DFT results

formula; system; method; remark; result
a-GeSe2; reaction Se-Se + CH3OH → Se-OCH3 + H-Se of one molecule with one Se-Se bond, chosen typical bond 2.34 Å, attacked Se 1×Se + 1×Ge, leaving Se 1×Se + 1×Ge at 98° to the bond; r2SCAN+rVV10; "barely checked against measurements; a learned potential made the glass; other bonds change too; probably about 0.2 eV too low, to judge by coupled cluster on molecules; counted from a lower form of the glass"; ΔE‡ (relative to the separated gas molecule and glass) 1.75 eV
a-In–Ga–Zn–O with cation ratio In:Ga:Zn = 5:1:6; "O atom (bonded to 2 In and 2 Zn; 3.37 Å from the defect) at an O vacancy holding two H (charge 0; as one H on metal and a hydroxyl; the missing O was bonded to 2 In and 1 Ga; nearest metals Ga at 1.9 Å, In at 2.3 Å, In at 2.5 Å, Zn at 3.2 Å and Zn at 3.8 Å)"; LAK on r2SCAN geometries; "such values missed their lab check; a learned potential made the glass; it may ionize in a larger cell"; oxygen-17 quadrupolar coupling C_Q 4.38 MHz